First-principles data

When an O-on-N substitution in w-AlN (minimum-energy configuration at every charge state) is calculated with HSE (remark: not checked against measurements), the lowest eigenvalue of the elastic dipole tensor in charge state -1, with the Fermi level at the VBM (positive for lattice expansion) is 2.1 eV, the elastic dipole tensor, middle principal component, q = -1, EF at VBM, positive if the defect expands the lattice is 6.6 eV and the largest principal value of the elastic dipole tensor in charge state -1 with the Fermi level at the VBM (positive for lattice expansion) is 12.5 eV.
When interstitial Fe in diamond cubic Si (Fd-3m) (in its lowest form at each charge) is calculated with r²SCAN, the lowest eigenvalue of the elastic dipole tensor in charge state +1, with the Fermi level at the VBM (positive for lattice expansion) is 2.1 eV, the elastic dipole tensor, middle principal component, q = +1, EF at VBM, positive if the defect expands the lattice is 2.1 eV and the largest principal value of the elastic dipole tensor in charge state +1 with the Fermi level at the VBM (positive for lattice expansion) is 2.7 eV.
When C on O's site next to N on O's site in beta-Ga2O3 (C2/m) (in its lowest form at each charge) is calculated with r²SCAN (remark: not checked against measurements), the lowest eigenvalue of the elastic dipole tensor in charge state -1, with the Fermi level at the VBM (positive for lattice expansion) is -4.5 eV, the elastic dipole tensor, middle principal component, q = -1, EF at VBM, positive if the defect expands the lattice is 10.3 eV and the largest principal value of the elastic dipole tensor in charge state -1 with the Fermi level at the VBM (positive for lattice expansion) is 12.5 eV.
We ran DD-r2SCAN on F on O's site next to N on O's site in α-Al2O3 (R-3c) (in its lowest form at each charge) (remark: the supercell may bias an open shell's anisotropy; not checked against measurements) and found that its lowest eigenvalue of the elastic dipole tensor in charge state +1, with the Fermi level at the VBM (positive for lattice expansion) is -0.9 eV, its elastic dipole tensor, middle principal component, q = +1, EF at VBM, positive if the defect expands the lattice is 7.0 eV and its largest principal value of the elastic dipole tensor in charge state +1 with the Fermi level at the VBM (positive for lattice expansion) is 13.1 eV.
We ran HSE on the Si-Si pair (Si_Hf–Si_Hf) in polar orthorhombic HfO2 (Pca2_1, no. 29) (minimum-energy configuration at every charge state) (remark: not checked against measurements) and found that its lowest eigenvalue of the elastic dipole tensor in charge state 0 (positive for lattice expansion) is -29.0 eV, its intermediate eigenvalue of the elastic dipole tensor in charge state 0 (positive for lattice expansion) is -16.7 eV and its maximum eigenvalue of the elastic dipole tensor Pij for q = 0 (positive = expansive) is 9.2 eV.
We ran HSE on the Cu interstitial in 4H-SiC (P6_3mc, no. 186) (at the lowest point of the migration energy curve) (remark: a rival form or path lies close; not checked against measurements) and found that its lowest eigenvalue of the elastic dipole tensor in charge state +1, with the Fermi level at the VBM (positive for lattice expansion) is 11.8 eV, its elastic dipole tensor, middle principal component, q = +1, EF at VBM, positive if the defect expands the lattice is 16.2 eV and its largest principal value of the elastic dipole tensor in charge state +1 with the Fermi level at the VBM (positive for lattice expansion) is 16.2 eV.
We ran HSE on the Ga self-interstitial in hexagonal GaN (minimum-energy configuration at every charge state) (remark: not checked against measurements) and found that its lowest eigenvalue of the elastic dipole tensor in charge state +1, with the Fermi level at the VBM (positive for lattice expansion) is 13.9 eV, its elastic dipole tensor, middle principal component, q = +1, EF at VBM, positive if the defect expands the lattice is 21.5 eV and its largest principal value of the elastic dipole tensor in charge state +1 with the Fermi level at the VBM (positive for lattice expansion) is 37.4 eV.
When Mg on Zr's site in monoclinic ZrO2 (P21/c) (in its lowest form at each charge) is calculated with HSE (remark: not checked against measurements), the lowest eigenvalue of the elastic dipole tensor in charge state -2, with the Fermi level at the VBM (positive for lattice expansion) is -3.4 eV, the elastic dipole tensor, middle principal component, q = -2, EF at VBM, positive if the defect expands the lattice is -1.9 eV and the largest principal value of the elastic dipole tensor in charge state -2 with the Fermi level at the VBM (positive for lattice expansion) is 6.3 eV.